We ran GGA-PBEsol on FeCo2Pt (space group C2/m) and found that its average Pt-site bond length (14 nearest neighbors) is 2.687 Å.